First-principles data

NbYN₂ (Pnma) by OFR2 => theoretical VBM–CBM gap 0.00 eV
PtSeTe (P2₁/m) by GGA-PBEsol => N(E) within ~0.2 eV of EF 0.351 states/eV per atom